Within one-shot HSE06 on r2SCAN+rVV10 orbitals and geometries, a vacuum-separated HfO₂ (101) slab containing 8 cation planes and constructed from the non-centrosymmetric orthorhombic structure (space group Pca2_1) (spontaneous polarization along c, positive termination gains 1 Cl⁻ and negative termination gains 1 H⁺, both per 36 Å²) (remark: not checked against measurements; sensitive to the arrangement of H) is found to have a change in ionisation energy from the bare film (from the bulk band edge, mean of both faces) of 0.03 eV.